Calculated properties

r2SCAN+D3(BJ) predicts that LaPtI (space group P3̄m1) (+2.25% equibiaxial strain in (0001), other strain components zero) has a softest optical mode frequency at q = 0 (negative if unstable) of 38.68 cm⁻¹.

rev-vdW-DF2 gives boron monosulfide (space group Fmm2) a softest optical mode frequency at q = 0 (negative if unstable) of 190.9 cm⁻¹.

GGA-PBEsol gives L12 ZrPt₃ a softest optical mode frequency at q = 0 (negative if unstable) of 118.1 cm⁻¹.

SevenNet-0 (machine-learned potential) gives Ca2MgNP (space group P4/mmm) a softest optical mode frequency at q = 0 (negative if unstable) of -106.2 cm⁻¹.

GGA-PBEsol predicts that FeCo₂NiN (space group P4/mmm) has a softest optical mode frequency at q = 0 (negative if unstable) of 94.31 cm⁻¹.

HSE12 gives SrAuCuGe₂ (space group I4̄m2) ((001) in-plane biaxial strain of +1.5%) a softest optical mode frequency at q = 0 (negative if unstable) of 37.64 cm⁻¹.

GGA-PBEsol predicts that Sr₃Ga₂SnPb (space group Imm2) (in the unit cell of Sr₃Ga₂SnGe) has a softest optical mode frequency at q = 0 (negative if unstable) of 42.15 cm⁻¹.

MACE-MPA-0 (machine-learned potential) gives tungsten monohydride (space group P6₃/mmc) ((0001) in-plane biaxial strain of -1.5%) a softest optical mode frequency at q = 0 (negative if unstable) of 115.5 cm⁻¹.

GGA-PBEsol gives MgFeO₂ (space group I4₁/amd) a softest optical mode frequency at q = 0 (negative if unstable) of 143.5 cm⁻¹.

r²SCAN predicts that Ti3Co2Ir3 (space group P-62m) (-2.4% uniaxial strain along [0001]) has a softest optical mode frequency at q = 0 (negative if unstable) of 86.84 cm⁻¹.

r²SCAN gives aluminum nitride (space group R3m) (2.5 GPa) a softest optical mode frequency at q = 0 (negative if unstable) of 144.9 cm⁻¹, a lattice thermal conductivity (κxx + κyy + κzz)/3 at room temperature of 243.0 W/(m K), a 300 K lattice thermal conductivity (LTC) transverse to the c axis of 269.1 W/(m K) and a κl,avg (300 K, no isotope scattering) of 243.3 W/(m K). In the lab, AlN (2H, P63mc) at ambient pressure shows a thermal conductivity of 2.85 W/(cm K). In the lab, AlN (P63mc) at ambient pressure shows a thermal conductivity of 180 W/(m K) (ceramic, sintered).

BEEF-vdW gives β-molybdenum disilicide (space group P6₂22) (+2.4% equibiaxial strain in (101̄0), other strain components zero) a softest optical mode frequency at q = 0 (negative if unstable) of 186.0 cm⁻¹.

GGA-PBEsol gives IrGaAl₂ (space group Cmcm) a softest optical mode frequency at q = 0 (negative if unstable) of 76.55 cm⁻¹, an electron-phonon coupling strength λ of 0.290 and an electron mean free path (EMFP) at room temperature of 9.472 nm.

SevenNet-l3i5 (machine-learned potential) gives GeSi3 (space group P3m1) a softest optical mode frequency at q = 0 (negative if unstable) of 51.03 cm⁻¹.

r²SCAN predicts that Pb₅S₄Te (space group R3̄m) has a softest optical mode frequency at q = 0 (negative if unstable) of 12.08 cm⁻¹.

r²SCAN gives MAX-phase Ti₂AlN (+1% equibiaxial strain in (0001), other strain components zero) a softest optical mode frequency at q = 0 (negative if unstable) of 106.6 cm⁻¹.

r²SCAN predicts that Rb₂AuAgS₂ (space group C2/m) has a softest optical mode frequency at q = 0 (negative if unstable) of 32.07 cm⁻¹, a ⟨ε∞⟩ of 4.007 and an isotropically averaged refractive index n(λ → ∞) of 2.002.

HSE gives BaRh2Zn3 (space group P6/mmm) a softest optical mode frequency at q = 0 (negative if unstable) of 62.74 cm⁻¹.

PET-OMAD-S (machine-learned potential) predicts that TiCuAl₄ (space group P3m1) has a softest optical mode frequency at q = 0 (negative if unstable) of 70.61 cm⁻¹.

GGA-PBEsol gives NiCuAl (space group Imma) (in the unit cell of TiCuAl) a softest optical mode frequency at q = 0 (negative if unstable) of -97.32 cm⁻¹.

MACE-MPA-0 (machine-learned potential) gives Ge4S3Se (space group P4/mmm) a softest optical mode frequency at q = 0 (negative if unstable) of -105.6 cm⁻¹.

PET-OMAD-S (machine-learned potential) predicts that YLu₃Zr₂P₆ (space group Amm2) ((010) in-plane biaxial strain of -0.75%) has a softest optical mode frequency at q = 0 (negative if unstable) of 55.86 cm⁻¹.

GGA-PBEsol gives Mg2Sn2P3As (space group C2) (+1.5% biaxial strain in the (001) plane) a softest optical mode frequency at q = 0 (negative if unstable) of 74.17 cm⁻¹.

GGA-PBEsol predicts that CoIrGe2 (space group Pmc21) has a softest optical mode frequency at q = 0 (negative if unstable) of 95.72 cm⁻¹.

GGA-PBEsol gives Hg₃CdSe₂Te₂ (space group R3m) a softest optical mode frequency at q = 0 (negative if unstable) of 16.99 cm⁻¹.

HSE12s predicts that BaMg2In2 (space group I4/mmm) has a softest optical mode frequency at q = 0 (negative if unstable) of 68.28 cm⁻¹.

r²SCAN gives InGa3PSb3 (space group P3m1) a softest optical mode frequency at q = 0 (negative if unstable) of 31.86 cm⁻¹.

PET-OMat-S (machine-learned potential) gives MnFe2Al3 (space group P4/mmm) (at 12 GPa) a softest optical mode frequency at q = 0 (negative if unstable) of 183.8 cm⁻¹.

HSE gives ScAgGa (space group P6̄m2) a softest optical mode frequency at q = 0 (negative if unstable) of 93.27 cm⁻¹.

GGA-PBEsol predicts that SrYGa (space group P4/nmm) has a softest optical mode frequency at q = 0 (negative if unstable) of 65.26 cm⁻¹.

PET-OMAD-S+D3(BJ) (machine-learned potential) predicts that BSe (space group R-3m) (at 1.5 GPa) has a softest optical mode frequency at q = 0 (negative if unstable) of 122.9 cm⁻¹.

GGA-PBEsol gives SrGe4O9 (space group C2) a softest optical mode frequency at q = 0 (negative if unstable) of 66.20 cm⁻¹, a ⟨ε∞⟩ of 3.555 and an isotropically averaged refractive index n(λ → ∞) of 1.885.